Simulation summary

Rh3PtB2 (space group Pm) was studied in r²SCAN, where its real dielectric function ε1(633 nm) equals -3.5 and its optical dielectric constant (imaginary part, 633 nm) equals 20.